r²SCAN gives rhombohedral CuLuO₂ (space group No. 166) a calculated Eg^dir of 2.98 eV.
r²SCAN+U gives a neutral oxygen vacancy defect (VO) in orthorhombic lithium nickel phosphate (space group No. 63) a net moment change per monovacancy (ΔM_vac) of 0.00 μB.